formula	symmetry	method	remark	result
tetragonal intermetallic HfIrGa₅	P4/mmm	DFT-HSE06	-	bulk modulus 124 GPa
tetragonal HfNi₂Si₂ (hafnium nickel silicide)	I4/mmm	DFT-r2SCAN	-	DOS within ~0.2 eV of E_F 0.495 states/eV per atom
trigonal NbW₃Ru₂C₃ (niobium tungsten ruthenium carbide)	P3m1	PET-MAD-S 1.6 (machine-learned potential)	-	ΔE_f 0.08 eV per atom
tetragonal Li₃TaO₄ (lithium tantalum oxide)	I-42m	DFT-HSE06	without LO-TO splitting	highest-frequency Γ mode without LO–TO splitting 854 cm^-1